Calculated properties

| Formula | Theory | Remark | Result |
|---|---|---|---|
| F-43m AlP(100) on I-42m Cu2HgSiTe4(001) | r2SCAN+rVV10 with HSE06 band edges | - | valence band offset ΔEv (positive if lower in the substrate) -0.65 eV; conduction band offset ΔEc (positive if lower in the substrate) 0.92 eV |
| TiSi2 on Si(111), with segregated Er | r2SCAN with HSE06 band edges | this method failed its lab check; 4f levels left out | barrier height ΦBn 0.34 eV; barrier height ΦBp 0.78 eV |
| SrCN₂ (11-20) [R-3m]/Nd₂O₃ (0001) [P-3m1] | r2SCAN+rVV10 | - | work of separation (WoS) 0.86 J/m^2; shortest interatomic distance across the interface 2.39 Å; interface dipole barrier -1.67 eV |
| Cu (110) [Fm-3m]/CdSe (110) [F-43m] | r2SCAN+rVV10 | - | shortest interatomic distance across the interface 2.46 Å; interface dipole barrier -0.04 eV |